Calculated properties

With r²SCAN, we obtain for B6 Ba2 Br1 Co6 Gd2 (Amm2, #38) (remark: with most of the surface rearranged) an elongation of the equilibrium shape of 1.01, a flatness of the equilibrium shape of 8.62, a share of the equilibrium shape on its main form of face of 81 %, a mean surface energy of the equilibrium shape of 0.43 J/m² and a sphericity of the equilibrium shape of 0.48.
With r²SCAN+U+rVV10, we obtain for B2 O6 W1 (P2_12_12, #18) a net moment of 0.0 μB/atom.
With r²SCAN, we obtain for Gd8 O24 V7 (P-1, #2) a largest atomic moment of 6.84 μB.
Calculations on Ir2 La1 (Fd-3m, #227) with r²SCAN yield a spin polarisation of the current, negative for the minority spin of 0.00 %, a lowest plasma frequency of any direction of 2.51 eV, a highest plasma frequency of any direction of 2.51 eV, a resistivity times mean free path of 31.7 10⁻¹⁶ Ω m², a resistivity times mean free path, along the best axis of 31.7 10⁻¹⁶ Ω m² and a resistivity times mean free path, along the worst axis of 31.7 10⁻¹⁶ Ω m².